Compound; Symmetry; Case; Method; Remark; Result
tetragonal Co3Se4; #141; phosphorus substitutional on selenium (P_Se), sublattice concentration 1/16; LDA; -; N(E) within ~0.4 eV of EF 0.719 states/eV per atom
NbAlC; P4/nmm; neutral Al vacancy, 48-atom cell; r2SCAN; -; "average outward displacement of the defect's nearest neighbors -0.015 angstrom; largest displacement of a host atom 0.164 angstrom"
ReCl2Br2; Immm; Se substituting for Cl, 1 in 12; rVV10; -; "total magnetization of the cell 1 Bohr magnetons; largest local spin magnetic moment μ_spin 0.852 Bohr magnetons"
orthorhombic PbCdCs2; #63; -; TPSS; doubtful: it includes the strain energy of another functional's geometry; formation energy -0.12 eV atom⁻¹
hexagonal Au2Pd3Ca; #191; -; r2SCAN+SOC; -; N(E) within ~0.4 eV of EF 0.529 states/eV per atom
(110)-oriented cubic AlWTaTi surface; #216; 6.7 Å thick layer; r2SCAN; -; surface energy per unit area 2.43 J/m²
SrMgAu2Ge2; P-3m1; (11-20) surface, 4.4 Å film; LDA; -; calculated band gap 0.00 eV
monoclinic ZnPt2Ca; #12; neutral zinc vacancy (V_Zn) (site 1 of 2), 36-atom host supercell; r2SCAN; -; "average outward displacement of the defect's nearest neighbors 0.012 angstrom; largest displacement of a host atom 0.063 angstrom"